Simulation summary

We ran r2SCAN+rVV10 on a substitutionally disordered alloy of Cu₀.₂₅Ge₀.₇₅Se [Pnma] (remark: The cell didn't keep the structure that is given, since its atoms moved up to 1.3 Å from their sites, so its values are those of a distorted form) and found that its mean atomic volume is 21.8 Å³ per atom.
When a substitutionally disordered alloy of Ta₀.₂₅Nb₀.₇₅As [I4₁md] is calculated with r2SCAN, the mean atomic volume is 17.5 Å³ per atom.